First-principles data

compound, symmetry, system, functional, remark, result
AgPt on an a-Al2O3 substrate, -, -, r2SCAN with HSE06 band edges, a learned potential made the glass; doubtful, hole barrier 4.01 eV
"In0.8125Al0.125Ga0.0625As–InAlAs (In content 62.5%) heterointerface, strained to In0.875Al0.125As (001)", -, -, HSE06 with spin–orbit coupling, -, electron barrier from the first layer into the second 0.316 eV; hole barrier from the first layer into the second 0.0721 eV; computed first layer's gap 0.559 eV; computed second layer's gap 0.947 eV
fluorite CaF2(111) grown on monoclinic MnPS3(001), -, -, r2SCAN+rVV10, -, work of separation 0.225 J/m²; shortest distance across 3.01 Å; interface dipole 0.0797 eV
marcasite-type CuSe2(010)/orthorhombic MoO3(100), -, -, r2SCAN+rVV10 with HSE06 band edges, this method failed a lab check: a barrier's change between two metals on one substrate, electron barrier 0.286 eV; hole barrier 2.92 eV
boron carbide (B4C), #11, -, r²SCAN, -, electronic permittivity by r2SCAN 6.78
F-43m GaAs(111)B on P-3m1 BaMg2Sb2(0001), -, -, r2SCAN+rVV10 with HSE06 band edges, -, valence offset (film less substrate) 0.526 eV; conduction offset (film less substrate) 0.666 eV
Nb2PS, #44, -, r²SCAN, -, net magnetic moment 0.0 μB/atom
1L-PtO2/1L-SnS2, -, -, r2SCAN+rVV10, -, binding energy 15.1 meV/Å²; spacing 2.98 Å; interface dipole 0.113 eV
hexagonal Ti2AlC(0001) grown on cubic C(111), -, -, r2SCAN+rVV10, -, shortest distance across 2.08 Å
"hexagonal Li3P(10-10) grown on hexagonal SrCuAs(10-12), coincidence cell 3", -, -, r2SCAN+rVV10, -, work of separation 0.757 J/m²; shortest distance across 2.31 Å; interface dipole -0.829 eV
1L-PbI2/1L-Sb2Te3, -, -, HSE06 with r2SCAN's spin-orbit shift, -, computed lower sheet's gap 0.718 eV; computed upper sheet's gap 2.54 eV
Hf on In2AsP(001), -, -, r2SCAN with HSE06 band edges, this method failed a lab check: a barrier's change between two contacts on one III–V crystal; this method failed a lab check: a barrier's change between two nitrides or other such compounds on Si or Ge, electron barrier -0.112 eV; hole barrier 0.863 eV
Pa4Y3C10, #12, -, r²SCAN, -, smallest cell that fits diamond(001) within 2% 57 Å²
rhombohedral Bi(01-12) grown on rock-salt NaI(110), -, -, r2SCAN+rVV10, this method failed a lab check: work of separation, work of separation 0.277 J/m²
La(001) on rhombohedral oxyfluoride-structured YOF(0001), -, -, r2SCAN+rVV10 with HSE06 band edges, -, electron barrier 1.46 eV
cobalt mononitride (CoN), #216, -, r²SCAN, -, net magnetic moment 0.0 μB/atom
HfZrSi, Fmmm, partner: Zn(0001), r2SCAN+rVV10, -, work of adhesion to Zn(0001) by r2SCAN+rVV10 3.33 J/m²; wetting ratio with Zn(0001) by r2SCAN+rVV10 2.80
1L antimonene supported on NbS2, -, -, r2SCAN+rVV10, -, unrelaxed work of separation 0.371 J/m²; spacing 3.04 Å; work function of the contact 6.25 eV; change of vacuum level on adding the sheet -1.34 eV
1L-WS2/1L-MoSSe, -, -, r2SCAN+rVV10 with HSE06 band edges, this method failed a lab check: barrier for holes, hole barrier from the lower sheet into the upper 0.244 eV
"Pm-3m PbTiO3(110) on R-3c LaAlO3(10-14), fit 2", -, -, r2SCAN+rVV10 with HSE06 band edges, -, valence offset (film less substrate) 0.654 eV; conduction offset (film less substrate) -1.88 eV
V(110) on Zr-terminated orthorhombic perovskite-structured CaZrO3(010), -, -, r2SCAN+rVV10 with HSE06 band edges, -, electron barrier 1.67 eV
orthorhombic MoO3(100) on trigonal BaSb2O6(10-12), -, -, r2SCAN+rVV10 with HSE06 band edges, -, valence offset (film less substrate) -1.13 eV; conduction offset (film less substrate) -2.79 eV
fcc Pd(100) grown on cubic BaMoO3(100), -, -, r2SCAN+rVV10, -, work of separation 2.27 J/m²; shortest distance across 2.15 Å; contact potential 1.89 eV
P-31m CaSb2O6(10-12) on 4H SiC(11-20), -, -, r2SCAN+rVV10 with HSE06 band edges, -, valence offset (film less substrate) -3.84 eV; conduction offset (film less substrate) -2.18 eV